Computed values

According to DFT (r2SCAN), the 193Ir Mössbauer spectrum of RhIrAl4 in C2/m has an isomer shift (IS) at the Ir site relative to Ir metal of -0.08 mm/s.